Task: estimate the DFT (r2SCAN) result for TaMoN2 (10-10) (space group P-3m1) (thickness t = 5.0 Å).
Answer: vacuum work function 4.6 eV